Simulation summary

Task: estimate the r2SCAN+D3(BJ) result for triclinic Al<sub>2</sub>Sn<sub>2</sub>Si<sub>2</sub>O<sub>11</sub> in P-1 (remark: doubtful: the cell and its end members may not have kept one structure).
Answer: formation energy referenced to the P-1 phases of Al<sub>2</sub>Si<sub>4</sub>O<sub>11</sub> and Al<sub>2</sub>Sn<sub>4</sub>O<sub>11</sub> 107.4 meV/atom